Calculations on orthorhombic MgZnF4 in Cmmm, no. 65 with r2SCAN meta-GGA yield a computed Eg of 5.6 eV. With PET-OMAD-S (machine-learned potential), we obtain for trigonal MoSi4C5 in P3m1, no. 156 a frequency of the lowest Γ-point optical mode (negative values denote imaginary frequencies) of 88.76 1/cm.